Simulation summary

## Cu on Pd(100) at −2% strain, at 470 K and 0.65 ML/s
VASP (PBE) results
on-terrace diffusion activation energy E$_a$: 0.631 eV
step-down diffusion barrier: 0.490 eV
log10 of the island density in cm⁻²: 12.15
exposed seed area fraction after 1 ML of deposition: 0.776 %
share of atoms swapped into the seed layer: 0.2 %

## PdAu$_2$TiO$_6$ (C2/m)
DD-r2SCANH with spin-orbit coupling results
calculated E$_g$: 2.7 eV